Compound & Symmetry & System & Method & Average volume per atom [A^3/atom] \\
\hline
Sr2GeO4 & #139 & (001) plane strained biaxially by +1% & PET-MAD-S 1.6 (machine-learned potential) & 13.2 \\
Sc3Si2 & #127 & - & r2SCAN+SOC & 19.4 \\
Ti2Ta3CN4 & #187 & - & DFT-r2SCAN & 10.6 \\
V3WRu2 & P4/mmm & - & SG4 & 13.5 \\
ordered Mg0.5Hg0.5Te & #115 & (001) plane strained biaxially by +0.5% & B3LYP+SOC & 36.2 \\
In3Zr5HfN3 & #8 & - & DFT-HSE06 & 17.2 \\
AlZnAgTi & #216 & - & DFT-HSE06 & 15.9 \\
Mo2WTaN4 & #25 & - & DFT-r2SCAN & 10.3 \\
Hf2GaN & P63/mmc & - & r2SCAN-L & 15.4 \\
CMo2 & #164 & (10-10) plane strained biaxially by +1.5% & mBEEF & 12.5 \\
Pt8IrCo & #83 & - & DFT-PBEsol & 14.6 \\
Y2H2SeS3 & #6 & uniaxial strain ε = +0.75% along [010] & HSE06+D3(BJ) & 21.0 \\